[PBE0-D3(BJ)] the gas-phase reaction Rh(allyl)(cod) → Rh(cod) + allyl, cod: 1,5-cyclooctadiene: shortest Rh-C distance to the leaving ligand in the reactant = 2.144 Å, longest Rh-C distance to the leaving ligand in the reactant = 2.163 Å, total Wiberg-Mayer bond order to the leaving ligand = 1.18, Bader charge on the leaving ligand in the reactant = -0.26 e, electronic dissociation energy to unrelaxed fragments = 361 kJ/mol
[PBE0-D3(BJ)] gas-phase reaction RhCp(C2H4)2 → Rh(C2H4)2 + Cp: shortest Rh-C distance to the leaving ligand in the reactant = 2.208 Å, longest Rh-C distance to the leaving ligand in the reactant = 2.271 Å, total Wiberg-Mayer bond order to the leaving ligand = 1.09, Bader charge on the leaving ligand in the reactant = -0.22 e, electronic dissociation energy to unrelaxed fragments = 424 kJ/mol